Computed values

Hf-doped rutile TiO2 (1 Hf replacing Ti in 8 formula units), (101) film clamped to the lattice of MoO2, space group P1, the ideal rutile cell's axes / PBEsol on r2SCAN+rVV10 geometries (remark: not checked against measurements; for one orientation of the dopants) / ⟨Z*_aa⟩ of Ti: 5.30 e / mean Born charge of titanium in the b direction: 5.57 e / mean Z*_cc(Ti): 7.27 e / ⟨Z*_aa⟩ of Hf: 5.35 e / mean Born charge of hafnium in the b direction: 5.99 e / mean Z*_cc(Hf): 7.12 e